Calculated properties

Crystal, Symmetry, Functional, Unscreened plasma frequency [eV], Root-mean-square Fermi velocity [×10⁵ m/s], Product of resistivity and mean free path [×10⁻¹⁶ Ω m²], Minimum plasma energy ħω_p [eV], Maximum plasma energy ħω_p [eV], ρ × λ (best axis) [×10⁻¹⁶ Ω m²]
CaLaPd5Ga2, P4/mmm, DFT (r2SCAN), 4.13, 6.22, 19.8, 3.84, 4.26, 18.1